First-principles data

With HSE06+D3(BJ), we obtain for Br substituting for S (site 4 of 4) in W2VReS8 [Pmm2] (1 in 16) (remark: doubtful: it includes the strain energy of another functional's geometry) a substitution energy of 1.56 eV.
With PBEsol, we obtain for RuCo2Ni2RhAl6 [Pmm2] a bulk modulus of 190 GPa.
Calculations on Y substituting for Hf (6-fold site) in Hf3Si2 [P4/mbm] (1 in 18) with r²SCAN-L yield a density of states N(E) averaged over approximately E_F ± 0.4 eV of 0.666 states/eV per atom.
With PBEsol, we obtain for SrPdP [No. 187] a wavenumber of the lowest-lying optical phonon at the Brillouin zone centre (negative if imaginary) of 115.6 cm-1.